Computed values

Compound  Space group  Functional  Result
orthorhombic LiCl·H2O  Cmcm, No. 63  r2SCAN  elastic constant (C44) 20.9 GPa; elastic constant (C55) 19.0 GPa; elastic constant (C66) 13.8 GPa
tetragonal ScTa2Fe3  P4/mmm, No. 123  r2SCAN  elastic constant (C11) 324 GPa; elastic constant (C12) 97.8 GPa; elastic constant (C13) 85.8 GPa; elastic constant (C33) 259 GPa; elastic constant (C44) 62.7 GPa; elastic constant (C66) 72.7 GPa